[PBEsol molecular dynamics] single WSe2 sheet, one impact of a neutral 35 eV Ar atom, θi = 0°, aim point 0.1 Å off the centre of the largest gap between the top atoms, impact parameters 1.81 Å and 1.94 Å to two Se atoms at the top, T = 0 K (remark: not checked against measurements; one trajectory, not a mean): kinetic energy of the transmitted Ar = 4.84 eV, share of its energy that the transmitted Ar keeps = 13.8 %